Simulation summary

* intermetallic MgGa12(001) [Im-3], thickness t = 3.9 Å: HSE06 hybrid DFT work function 4.23 eV
* ordered PtS0.25Se1.25Te0.5 [P3m1], Cl replacing Se (Cl_Se) (site 1 of 5), on 1 of 15 sublattice sites: r²SCAN+rVV10 lattice constant a 3.805 Å, lattice constant c 20.47 Å, mean distance from the doped site to its 3 nearest neighbours 2.599 Å, change in volume per atom -0.020 %